DFT results

Within MACE-MPA-0 (machine-learned potential), Sb substituting for Hg in AgHg2AlS4 (I-42m) (1 in 8) is found to have a ΔE_sub of 1.11 eV.

Cs substituting for Ba (site 2 of 3) in Ba3LaTi4O12 (P4/mmm) (1 in 6) was studied in r2SCAN+rVV10, where its ΔE_sub equals 3.57 eV.

Within r2SCAN+SOC, In substituting for Pd in ScPd (Pm-3m) (1 in 16) is found to have a ΔE_sub of 1.01 eV.

Within HSE06, a Si_Ga center (4-fold site) in MgZnGa4O8 (C2/m) (on 1 of 8 sublattice sites) (remark: doubtful: it includes the strain energy of another functional's geometry) is found to have a ΔE_sub of 0.22 eV.

A Zr_La center in Rb2LaOsO6 (Fm-3m) (on 1 of 4 sublattice sites) was studied in SevenNet-l3i5 (machine-learned potential), where its ΔE_sub equals 0.40 eV.

An Ag_Hg center (site 2 of 4) in MgCd2Hg4Te7 (P1) (on 1 of 8 sublattice sites) was studied in r2SCAN-L, where its ΔE_sub equals 0.45 eV.

Within r2SCAN, Fe substituting for Ga in hexagonal YGaO3 (P63cm) (1 in 6) is found to have a ΔE_sub of 1.10 eV.

Fe substituting for Os in OsClBr3 (Cc) (1 in 6) was studied in r2SCAN+rVV10, where its ΔE_sub equals -1.98 eV.

A Sn_Bi center in Sr3Bi2Se6 (R-3m) (on 1 of 6 sublattice sites) was studied in PBEsol (remark: doubtful: it includes the strain energy of another functional's geometry), where its ΔE_sub equals 0.47 eV.

Within HSE06, a Si_Ge center in kesterite-type Cu2ZnGeS4 (on 1 of 4 sublattice sites) (remark: doubtful: it includes the strain energy of another functional's geometry) is found to have a ΔE_sub of -0.92 eV.

S substituting for P in Sr2Pd4PSb3 (P-4m2) (1 in 4) was studied in PET-OMat-S (machine-learned potential), where its ΔE_sub equals -0.13 eV.

A Sc_Sr center in SrLaCu2As2 (P-3m1) (on 1 of 4 sublattice sites) was studied in SG4 (remark: doubtful: it includes the strain energy of another functional's geometry), where its ΔE_sub equals 0.84 eV.